amorphous SiO2 with 4.1 OH per 100 Å² of surface, reaction O-H* + Mo(MeCp)(CO)2(NO) → O-Mo(CO)2(NO)* + MeCpH (Mo(MeCp)(CO)2(NO) = dicarbonyl(methylcyclopentadienyl)(nitrosyl)molybdenum) at a full inhibitor layer of (dimethylamino)trimethylsilane (bound by SiMe3(NMe2) + H* → SiC3H9* + C2H7N; 2.8 per nm²), less one molecule per cell,, 1.45 nm² cell, gas at 10 Pa by transition-state theory on HSE06-D3(BJ)//r2SCAN+rVV10 (remark: not checked against measurements; includes a rearrangement of the surface; one patch of a glass that a learned potential made; the slab has a lower form; with estimated vibrations) => Arrhenius desorption energy E_des of the gaseous product, T = 250 °C 0.67 eV, log10 of the rate coefficient for desorption of the gaseous product in s⁻¹ at 250 °C 11.2
native oxide of tungsten, modeled as amorphous WO3 with 4.1 OH per nm², reaction O-H* + MoO2Cl2 → O-MoO2Cl* + HCl at a full inhibitor layer of trimethoxy(propyl)silane (bound by Si(nPr)(OMe)3 + H* → SiC5H13O2* + CH4O; 2.0 per nm²), less one molecule per cell,, 1.46 nm² cell, gas at 10 Pa by transition-state theory on optB88-vdW//r2SCAN+rVV10 (remark: not checked against measurements; one patch of a glass that a learned potential made; the separated products may be too high; with estimated vibrations) => Arrhenius desorption energy E_des of the gaseous product, T = 400 °C 0.39 eV, log10 of the rate coefficient for desorption of the gaseous product in s⁻¹ at 400 °C 12.8